Calculated properties

Measurements on unstrained ZnS (phase not stated) find a hole mass of 0.58 m_e (300 K, zincblende and wurtzite not distinguished).
Task: estimate the GLLB-SC result for 6H-ZnS (#186) (-4.5% biaxial strain in the (0001) plane, other dimensions held).
Answer: harmonic mean of the directional hole effective masses 0.482 m_0

Task: estimate the GLLB-SC result for cubic TiBaO3 (#221) (remark: doubtful).
Answer: harmonic mean of the directional hole effective masses 2.294 m_0

Task: estimate the GGA-PBE result for a sheet of SnSSe.
Answer: harmonic mean of the directional hole effective masses 0.384 m_0

Q: What does GGA-PBEsol give for TiLa2CaO6 (#14) (-0.75% uniaxial strain along [010]) (remark: doubtful)?
A: The harmonic mean of the directional hole effective masses is 3.323 m_0.

Q: What does GLLB-SC give for T2-MgAl2C2 (P-3m1) (-1.2% biaxial strain in the (0001) plane)?
A: The harmonic mean of the directional hole effective masses is 0.641 m_0.

Q: What does GFN1-xTB (tight binding) give for HfTi3O8 (Cm) (-2.4% biaxial strain in the (001) plane) (remark: doubtful)?
A: The harmonic mean of the directional hole effective masses is 3.639 m_0.

Q: What does r2SCAN meta-GGA give for Ge2ZrTiO6 (#38)?
A: The harmonic mean of the directional hole effective masses is 0.776 m_0.

Q: What does WC give for NaCl-type AgI?
A: The harmonic mean of the directional hole effective masses is 0.418 m_0.

Q: What does r2SCAN meta-GGA give for GeSc2SeTe3 (Imm2)?
A: The harmonic mean of the directional hole effective masses is 0.417 m_0.

Q: What does mBJ give for GaIn2BAs4 (#82) (+2% biaxial strain in the (100) plane)?
A: The harmonic mean of the directional hole effective masses is 0.153 m_0.

Q: What does GGA-PBEsol give for Al2Ga2InN5 (#160) (-0.8% biaxial strain in the (11-20) plane)?
A: The harmonic mean of the directional hole effective masses is 0.639 m_0, the E_strain is 1.901 meV/atom and the average in-plane stress (σ_xx + σ_yy)/2 (tensile > 0) is -3.104 GPa.

Experimentally, unstrained SiC (4H, P63mc) has a hole mass of 1 m_e (density-of-states).
Task: estimate the DFT-LDA result for 4H-SiC (-1.2% biaxial strain in the (0001) plane).
Answer: harmonic mean of the directional hole effective masses 0.759 m_0, E_strain 5.920 meV/atom and average in-plane stress (σ_xx + σ_yy)/2 (tensile > 0) -7.843 GPa